Simulation summary

RPBE//rev-vdW-DF2 run on CH3NCCH2 adsorbed on Si-terminated IrSi(011) (axes b < a < c) (remark: the same calculation in rev-vdW-DF2 missed its lab check) finished: chemisorption or physisorption energy (negative if bound) = -1.62 eV, formation energy taking CH₄(g), NH₃(g) and H₂(g) as reference states = 3.75 eV
RPBE-D3//r2SCAN+rVV10 run on BI3 adsorbed on hydroxylated α-Al2O3(0001), with 15.3 bridging OH per nm², coverage 0.73 per nm², intact (remark: not checked against measurements; a bond of the surface opens) finished: E_slab+ads − E_slab − E_ads,free = -1.57 eV
r2SCAN+rVV10 run on Ta(NtBu)(NEt2)3 adsorbed on bare Mo(110), coverage 0.65 per nm², intact (remark: this method missed its lab check) finished: E_slab+ads − E_slab − E_ads,free = -3.55 eV
vdW-DF2 run on MeSH adsorbed on Co(0001), with a full layer of H in fcc hollows, molecular adsorbate, areal density 1.19 nm⁻² (remark: not checked against measurements) finished: E_slab+ads − E_slab − E_ads,free = -0.27 eV
RPBE-D3//r2SCAN+rVV10 run on atomic F adsorbed on fluorinated rutile GeO2(110), with 5.6 terminal F and 5.6 bridging F per nm², coverage of 0.93 × 10¹⁴ cm⁻² (remark: not checked against measurements; depends on the slab's thickness) finished: E_slab+ads − E_slab − E_ads,free = -0.15 eV, adsorption energy using one-half the total energy of free F₂ as the zero = 0.83 eV
r2SCAN+rVV10 run on HNMe2 adsorbed on amorphous SiO2 with 4.1 OH per nm², molecular adsorbate, areal density 0.69 nm⁻² (remark: this method missed its lab check; one small patch, and a learned potential made the glass; the surface is metastable, as it has a lower form; at best metastable, as a reacted form is lower in r2SCAN+rVV10) finished: E_slab+ads − E_slab − E_ads,free = -0.96 eV
rev-vdW-DF2//r2SCAN+rVV10 run on thiophene adsorbed on bare α-MoO3(010), molecular adsorbate, areal density 0.77 nm⁻² (remark: not checked against measurements; the gap nearly closes, so it's sensitive to the cell and method) finished: E_slab+ads − E_slab − E_ads,free = -0.30 eV
r2SCAN+rVV10 run on Ti(OEt)4 adsorbed on bare Cu(111), molecular adsorbate, areal density 0.67 nm⁻² (remark: this method missed its lab check; counts from the monomer, though the vapour can be largely dimers) finished: E_slab+ads − E_slab − E_ads,free = -1.62 eV